Calculated properties

Interstitial V in alpha-V2O5 (space group Pmmn) (in the growth that favours it most) was studied in r2SCAN+rVV10 with HSE06 band edges (remark: further charges may be stable), where its defect formation enthalpy with the Fermi energy at midgap equals -0.26 eV.

Within r2SCAN + spin-orbit coupling, Fe14CoIr (space group Cmmm) is found to have a magnetocrystalline anisotropy constant of 0.14 MJ/m³, an anisotropy energy E_ani of 0.011 meV per magnetic atom, a μ₀H_K of 0.14 T, a hardness parameter κ of 0.17 and a BH_max limit of 262 kJ/m³.

MnO2 (space group P4_2/m) was studied in r2SCAN + spin-orbit coupling, where its magnetocrystalline anisotropy constant equals -0.058 MJ/m³ and its anisotropy energy E_ani equals -0.015 meV per magnetic atom.

Within HSE06, SrV7O12 (space group C2/m) is found to have a size of the largest magnetic moment inside any vanadium atomic sphere of 1.71 μB.

Within r2SCAN+U+rVV10, Rb3Ag2CuCl8 (space group C2/m) is found to have a number of 3p electrons per chlorine atom in filled states of 5.6 and an occupied Cl 3p band center relative to the valence band maximum of -2.00 eV.

Fr2AgNiF6 (space group I4/mmm) was studied in r2SCAN+U shifted to the HSE06 gap, where its direct absorption coefficient at 589 nm equals 18 per μm.

Within r2SCAN, HfTi8 (space group I4/mmm) is found to have an interstitial electron count per f.u. of 0.09.

MoCr4Ir (space group F-43m) was studied in r2SCAN, where its altermagnetic stabilisation energy, min E_other − min EAM equals 1.1 meV per magnetic atom.

Within HSE06 + spin-orbit coupling, holes in vacancy-ordered double perovskite Cs2PtBr6 is found to have a thermopower S with 1e+18 carriers/cm³ at room temperature of 639 μV K⁻¹, a thermopower S with 1e+19 carriers/cm³ at room temperature of 442 μV K⁻¹, a thermopower S with 1e+20 carriers/cm³ at room temperature of 255 μV K⁻¹ and a thermopower S with 1e+21 carriers/cm³ at room temperature of 118 μV K⁻¹.

Within r2SCAN, Er4Ir7Ge6 (space group Im-3m) is found to have a Ge-site Vzz of 0.59 ×10²¹ V/m², an unsigned quadrupole coupling constant (QCC) of Ge of 2.81 MHz and a highest zero-field quadrupole resonance frequency of the Ge nuclei of 0.468 MHz.

ScMoMn (space group Imma) was studied in r2SCAN, where its paramagnetic Curie–Weiss temperature equals -630 K.

Within r2SCAN+rVV10, BaAu2SnSe4 (space group I222) is found to have an rms displacement of Sn along the a axis at 298 K of 0.109 Å, an rms displacement of Sn along the b axis at 298 K of 0.128 Å, an rms thermal displacement of Sn atoms parallel to c at 298 K of 0.135 Å, an rms displacement of Se along the a axis at 298 K of 0.134 Å, an rms displacement of Se along the b axis at 298 K of 0.131 Å and an rms thermal displacement of Se atoms parallel to c at 298 K of 0.145 Å.